First-principles data

HSE06 ΔSCF on r²SCAN+rVV10 geometries run on clean α-Al2O3(0001) surface, surface Al atom (bonded to 3 O, and to Cl of the adsorbate; 0.3 Å above the adsorbate-free surface's top heavy atom) beside reacted SiMeCl3 (split into CH3Cl2Si (on Al and O) and Cl (on Al)), adsorption density 0.73 nm⁻² (remark: its lab check passed, but had no case like this; other products may be lower) finished: core-level Al 2p3/2 binding-energy shift (relative to the substrate's own line) = 0.23 eV